DFT results

crystal & system & method & local moment on the S atom (charge +3, in its PAW sphere) [μB] & local moment on the S atom (charge +1, in its PAW sphere) [μB] \\
\hline
wurtzite BeO & $\mathrm{S_{O}}$ defect & r2SCAN & 0.45 & 0.45 \\